Relaxed structures from a DFT study of the reaction SH* → S* + H* (decomposition of an adsorbed fragment; the group's H moves to a surface P atom that is three or more bonds from its site, and its S atom bonds to a surface Ga atom that is two bonds from its site) at two bonded surface atoms (Ga-SH and P-H) on otherwise clean GaP(110)

They can include metastable forms, forms that only their symmetry keeps from distorting, and reference structures, such as a clean host or a free molecule. Many lattices were held, and may come from another functional. Learned potentials proposed many of the starting structures, and made any amorphous part.

A slab (30 Ga, 14 H, 30 P and 1 S atoms), relaxed in r2SCAN+rVV10 with the first 24 atoms held:
75
Lattice="11.5332 0 0 0 10.8736 0 0 0 25" pbc="T T F"
H 1.922 3.625 6
H 5.767 3.625 6
H 9.611 3.625 6
H 1.922 9.062 6
H 5.767 9.062 6
H 9.611 9.062 6
H 0 0.534 6.114
H 3.844 0.534 6.114
H 7.689 0.534 6.114
H 0 5.97 6.114
H 3.844 5.97 6.114
H 7.689 5.97 6.114
P 0 1.359 7.282
P 3.844 1.359 7.282
P 7.689 1.359 7.282
Ga 1.922 2.718 7.282
Ga 5.767 2.718 7.282
Ga 9.611 2.718 7.282
P 0 6.796 7.282
P 3.844 6.796 7.282
P 7.689 6.796 7.282
Ga 1.922 8.155 7.282
Ga 5.767 8.155 7.282
Ga 9.611 8.155 7.282
P 1.923 4.019 9.211
P 5.767 4.007 9.228
P 9.609 4.011 9.218
Ga 3.851 5.371 9.178
Ga 7.686 5.371 9.178
Ga 11.528 5.37 9.173
P 1.923 9.448 9.218
P 5.769 9.446 9.22
P 9.609 9.452 9.213
Ga 3.848 10.804 9.165
Ga 7.687 10.812 9.18
Ga 11.532 10.807 9.177
P -0.001 1.283 11.119
P 3.851 1.293 11.09
P 7.688 1.282 11.121
Ga 1.918 2.646 11.098
Ga 9.607 2.649 11.121
P 3.846 6.704 11.13
P 7.694 6.705 11.126
P 11.522 6.713 11.112
Ga 1.918 8.066 11.106
Ga 5.773 8.07 11.113
Ga 9.606 8.087 11.109
Ga 5.78 2.66 11.151
P 1.917 4.05 13.01
P 1.913 9.453 13.026
P 5.787 9.454 13.039
P 9.601 9.483 13.021
Ga 3.852 10.762 12.983
P 5.776 3.985 13.088
P 9.601 4.008 13.06
Ga 3.885 5.376 13.122
Ga 7.673 5.379 13.119
Ga 11.51 5.39 13.093
Ga 11.529 10.821 13.091
Ga 7.682 10.866 13.121
Ga 1.77 2.339 14.532
Ga 1.925 7.693 14.533
Ga 9.611 7.733 14.529
Ga 9.578 2.259 14.595
Ga 5.78 7.701 14.565
P 3.864 1.362 14.832
Ga 5.93 2.646 15.033
P 11.528 6.583 15.139
P 7.688 1.107 15.184
P 11.507 1.108 15.181
P 3.846 6.582 15.165
P 7.712 6.589 15.162
H 3.703 0.498 15.943
S 5.684 3.825 16.925
H 6.434 2.955 17.623

A slab (30 Ga, 14 H, 30 P and 1 S atoms), relaxed in r2SCAN+rVV10 with the first 24 atoms held:
75
Lattice="11.5332 0 0 0 10.8736 0 0 0 25" pbc="T T F"
H 1.922 3.625 6
H 5.767 3.625 6
H 9.611 3.625 6
H 1.922 9.062 6
H 5.767 9.062 6
H 9.611 9.062 6
H 0 0.534 6.114
H 3.844 0.534 6.114
H 7.689 0.534 6.114
H 0 5.97 6.114
H 3.844 5.97 6.114
H 7.689 5.97 6.114
P 0 1.359 7.282
P 3.844 1.359 7.282
P 7.689 1.359 7.282
Ga 1.922 2.718 7.282
Ga 5.767 2.718 7.282
Ga 9.611 2.718 7.282
P 0 6.796 7.282
P 3.844 6.796 7.282
P 7.689 6.796 7.282
Ga 1.922 8.155 7.282
Ga 5.767 8.155 7.282
Ga 9.611 8.155 7.282
P 1.923 4.018 9.213
P 5.767 4.006 9.229
P 9.61 4.012 9.218
Ga 3.851 5.371 9.178
Ga 7.686 5.371 9.179
Ga 11.529 5.37 9.174
P 1.922 9.447 9.219
P 5.769 9.447 9.219
P 9.609 9.451 9.215
Ga -0.001 10.808 9.179
Ga 3.847 10.805 9.166
Ga 7.688 10.813 9.179
P 3.85 1.294 11.092
P 7.689 1.283 11.12
P 11.53 1.286 11.122
Ga 1.917 2.647 11.105
Ga 9.605 2.654 11.124
P 3.847 6.705 11.13
P 7.695 6.705 11.129
P 11.523 6.71 11.117
Ga 1.917 8.065 11.107
Ga 5.774 8.07 11.111
Ga 9.608 8.087 11.114
Ga 5.781 2.661 11.154
P 1.921 4.048 13.021
P 1.909 9.455 13.027
P 5.787 9.462 13.031
P 9.602 9.479 13.027
Ga 3.848 10.765 12.985
P 5.779 3.983 13.095
P 9.603 4.008 13.069
Ga 3.888 5.376 13.119
Ga 7.674 5.38 13.122
Ga 11.513 5.389 13.101
Ga 11.527 10.828 13.097
Ga 7.686 10.869 13.12
Ga 1.905 7.708 14.546
Ga 9.603 7.734 14.547
Ga 1.777 2.34 14.552
Ga 9.577 2.257 14.608
Ga 5.787 7.718 14.556
P 3.872 1.362 14.84
Ga 5.94 2.641 15.044
P 3.843 6.609 15.15
P 7.692 1.095 15.185
P 11.51 1.109 15.19
P 7.701 6.59 15.169
P 11.521 6.581 15.152
H 3.714 0.496 15.948
H 4.946 4.656 16.55
S 5.811 3.72 16.993

A slab (30 Ga, 14 H, 30 P and 1 S atoms), relaxed in r2SCAN+rVV10 with the first 24 atoms held:
75
Lattice="11.5332 0 0 0 10.8736 0 0 0 25" pbc="T T F"
H 1.922 3.625 6
H 5.767 3.625 6
H 9.611 3.625 6
H 1.922 9.062 6
H 5.767 9.062 6
H 9.611 9.062 6
H 0 0.534 6.114
H 3.844 0.534 6.114
H 7.689 0.534 6.114
H 0 5.97 6.114
H 3.844 5.97 6.114
H 7.689 5.97 6.114
P 0 1.359 7.282
P 3.844 1.359 7.282
P 7.689 1.359 7.282
Ga 1.922 2.718 7.282
Ga 5.767 2.718 7.282
Ga 9.611 2.718 7.282
P 0 6.796 7.282
P 3.844 6.796 7.282
P 7.689 6.796 7.282
Ga 1.922 8.155 7.282
Ga 5.767 8.155 7.282
Ga 9.611 8.155 7.282
Ga 3.845 10.799 9.138
P 1.922 4.011 9.228
P 5.769 4.01 9.229
P 9.611 3.999 9.221
Ga 3.846 5.367 9.172
Ga 7.7 5.364 9.175
Ga 11.523 5.363 9.175
P 1.912 9.453 9.206
P 5.778 9.454 9.206
P 9.61 9.452 9.231
Ga 7.694 10.824 9.193
Ga 11.528 10.822 9.193
P -0.001 1.298 11.145
P 3.845 1.28 11.052
P 7.691 1.297 11.148
Ga 1.92 2.655 11.146
Ga 5.771 2.655 11.149
Ga 9.612 2.663 11.147
P 3.846 6.743 11.091
P 7.725 6.686 11.131
P 11.499 6.687 11.13
Ga 1.872 8.04 11.063
Ga 5.82 8.04 11.063
Ga 9.612 8.126 11.166
Ga 3.847 10.563 12.78
P 1.839 9.427 12.959
P 5.853 9.425 12.96
P 1.96 4.027 13.07
P 5.73 4.027 13.073
P 9.61 4.012 13.096
Ga 0.009 5.365 13.13
Ga 3.845 5.432 13.06
Ga 7.679 5.367 13.133
P 9.614 9.551 13.105
Ga 0.021 0.063 13.19
Ga 7.672 0.061 13.194
Ga 1.873 7.739 14.519
Ga 5.808 7.739 14.522
P 3.846 1.029 14.606
Ga 9.61 7.751 14.571
Ga 9.612 2.313 14.709
Ga 2.071 2.538 14.886
Ga 5.619 2.538 14.89
P 3.84 6.691 15.092
P 7.694 6.594 15.173
P 11.523 6.59 15.173
P 0.084 1.252 15.264
P 7.606 1.252 15.266
H 3.845 0.245 15.785
H 3.847 4.774 16.186
S 3.847 3.424 16.475

A slab (30 Ga, 14 H, 30 P and 1 S atoms), relaxed in r2SCAN+rVV10 with the first 24 atoms held:
75
Lattice="11.5332 0 0 0 10.8736 0 0 0 25" pbc="T T F"
H 1.922 3.625 6
H 5.767 3.625 6
H 9.611 3.625 6
H 1.922 9.062 6
H 5.767 9.062 6
H 9.611 9.062 6
H 0 0.534 6.114
H 3.844 0.534 6.114
H 7.689 0.534 6.114
H 0 5.97 6.114
H 3.844 5.97 6.114
H 7.689 5.97 6.114
P 0 1.359 7.282
P 3.844 1.359 7.282
P 7.689 1.359 7.282
Ga 1.922 2.718 7.282
Ga 5.767 2.718 7.282
Ga 9.611 2.718 7.282
P 0 6.796 7.282
P 3.844 6.796 7.282
P 7.689 6.796 7.282
Ga 1.922 8.155 7.282
Ga 5.767 8.155 7.282
Ga 9.611 8.155 7.282
Ga 7.691 5.355 9.138
P 1.917 3.993 9.236
P 5.763 4.005 9.207
P 9.616 4.002 9.23
Ga 0.007 5.374 9.186
Ga 3.835 5.366 9.179
P 1.917 9.449 9.22
P 5.763 9.461 9.212
P 9.621 9.461 9.213
Ga 0.003 10.819 9.18
Ga 3.834 10.805 9.174
Ga 7.694 10.809 9.182
P 7.706 6.783 11.015
P 7.691 1.246 11.144
P 3.827 1.264 11.121
Ga 5.758 2.595 11.074
Ga 9.62 2.617 11.127
P 0.014 6.733 11.136
P 3.837 6.732 11.119
Ga 1.934 8.123 11.148
Ga 5.75 8.102 11.11
Ga 9.641 8.114 11.121
P 11.523 1.236 11.152
Ga 1.898 2.633 11.158
Ga 7.697 5.322 12.813
P 5.759 4.053 12.881
P 9.622 3.988 13.046
Ga 3.884 0.029 13.148
P 1.918 3.971 13.069
Ga 0.021 5.346 13.078
Ga 3.8 5.367 13.07
P 9.582 9.404 13.116
P 1.943 9.501 13.11
P 5.763 9.458 13.075
Ga 7.687 10.844 13.178
Ga 11.531 10.844 13.2
Ga 5.555 7.686 14.542
Ga 9.644 7.587 14.591
Ga 1.865 7.701 14.574
Ga 9.68 2.268 14.655
Ga 6.192 2.861 14.807
P 4.013 1.625 14.936
P 7.523 6.447 14.905
Ga 1.854 2.709 15.086
P 0.075 1.163 15.205
P 7.731 1.172 15.194
P 0 6.472 15.201
P 3.741 6.491 15.194
H 4.098 0.764 16.06
S 7.237 4.772 16.125
H 1.878 3.668 16.31

A slab (30 Ga, 14 H, 30 P and 1 S atoms), relaxed in r2SCAN+rVV10 with the first 24 atoms held:
75
Lattice="11.5332 0 0 0 10.8736 0 0 0 25" pbc="T T F"
H 1.922 3.625 6
H 5.767 3.625 6
H 9.611 3.625 6
H 1.922 9.062 6
H 5.767 9.062 6
H 9.611 9.062 6
H 0 0.534 6.114
H 3.844 0.534 6.114
H 7.689 0.534 6.114
H 0 5.97 6.114
H 3.844 5.97 6.114
H 7.689 5.97 6.114
P 0 1.359 7.282
P 3.844 1.359 7.282
P 7.689 1.359 7.282
Ga 1.922 2.718 7.282
Ga 5.767 2.718 7.282
Ga 9.611 2.718 7.282
P 0 6.796 7.282
P 3.844 6.796 7.282
P 7.689 6.796 7.282
Ga 1.922 8.155 7.282
Ga 5.767 8.155 7.282
Ga 9.611 8.155 7.282
Ga 3.846 10.798 9.136
P 1.921 4.007 9.23
P 5.767 4.012 9.233
P 9.612 4.003 9.214
Ga 3.84 5.368 9.176
Ga 7.698 5.363 9.174
Ga 11.526 5.363 9.17
P 5.776 9.447 9.21
P 9.61 9.448 9.234
P 1.914 9.452 9.205
Ga 7.692 10.812 9.182
Ga 11.529 10.818 9.191
P 3.841 1.28 11.044
P 0.006 1.295 11.146
P 7.689 1.318 11.115
Ga 9.628 2.661 11.13
P 3.84 6.727 11.108
P 7.725 6.674 11.137
P 11.505 6.686 11.122
Ga 1.875 8.04 11.062
Ga 5.813 8.022 11.062
Ga 1.922 2.665 11.161
Ga 5.751 2.662 11.16
Ga 9.613 8.113 11.164
Ga 3.848 10.568 12.766
P 1.843 9.425 12.958
P 5.842 9.411 12.957
Ga 7.67 0.008 13.071
P 1.958 3.99 13.102
P 5.722 4.011 13.099
P 9.623 4.032 13.063
Ga 0.046 5.366 13.117
Ga 3.828 5.421 13.098
Ga 7.662 5.361 13.149
P 9.629 9.55 13.112
Ga 0.04 0.071 13.195
Ga 1.921 7.731 14.517
Ga 5.77 7.712 14.515
P 3.813 0.991 14.609
Ga 9.621 7.726 14.559
Ga 9.779 2.387 14.686
P 7.58 1.519 14.99
Ga 2.136 2.589 15.035
Ga 5.311 2.706 15.036
P 3.844 6.644 15.146
P 0.01 6.593 15.152
P 7.691 6.602 15.17
P 0.128 1.242 15.299
H 3.83 0.202 15.782
H 7.73 0.582 16.045
S 3.73 3.492 16.504

A slab (30 Ga, 14 H, 30 P and 1 S atoms), relaxed in r2SCAN+rVV10 with the first 24 atoms held:
75
Lattice="11.5332 0 0 0 10.8736 0 0 0 25" pbc="T T F"
H 1.922 3.625 6
H 5.767 3.625 6
H 9.611 3.625 6
H 1.922 9.062 6
H 5.767 9.062 6
H 9.611 9.062 6
H 0 0.534 6.114
H 3.844 0.534 6.114
H 7.689 0.534 6.114
H 0 5.97 6.114
H 3.844 5.97 6.114
H 7.689 5.97 6.114
P 0 1.359 7.282
P 3.844 1.359 7.282
P 7.689 1.359 7.282
Ga 1.922 2.718 7.282
Ga 5.767 2.718 7.282
Ga 9.611 2.718 7.282
P 0 6.796 7.282
P 3.844 6.796 7.282
P 7.689 6.796 7.282
Ga 1.922 8.155 7.282
Ga 5.767 8.155 7.282
Ga 9.611 8.155 7.282
Ga 3.845 10.802 9.144
P 1.919 4.003 9.232
P 5.77 4.004 9.233
P 9.611 3.994 9.225
Ga 3.844 5.355 9.152
Ga 7.702 5.36 9.173
Ga 11.521 5.36 9.173
P 1.908 9.461 9.201
P 5.781 9.46 9.202
P 9.61 9.451 9.233
Ga 7.698 10.827 9.197
Ga 11.522 10.826 9.194
P 3.845 6.76 11.048
Ga 1.86 8.042 11.049
Ga 5.831 8.039 11.049
P 3.844 1.268 11.064
P 7.732 6.687 11.129
P 11.492 6.689 11.129
P 7.694 1.292 11.154
P 11.528 1.289 11.152
Ga 1.914 2.645 11.155
Ga 5.772 2.646 11.158
Ga 9.613 2.661 11.156
Ga 9.611 8.138 11.176
Ga 3.848 10.571 12.815
Ga 3.845 5.357 12.921
P 1.831 9.429 12.951
P 5.863 9.427 12.951
P 1.952 4 13.079
P 5.738 3.999 13.082
P 9.612 4.007 13.107
Ga 0.018 5.347 13.11
Ga 7.672 5.345 13.11
P 9.613 9.564 13.126
Ga 0.027 0.097 13.228
Ga 7.666 0.098 13.227
Ga 1.746 7.772 14.521
Ga 5.944 7.771 14.523
P 3.85 1.026 14.634
Ga 9.612 7.758 14.578
Ga 9.614 2.309 14.743
P 3.844 6.81 14.855
Ga 2.173 2.616 15.018
Ga 5.525 2.617 15.022
P 7.73 6.547 15.196
P 11.495 6.548 15.197
P 0.12 1.302 15.277
P 7.575 1.301 15.279
H 3.848 0.233 15.805
H 3.844 5.736 15.827
S 3.847 3.562 16.417
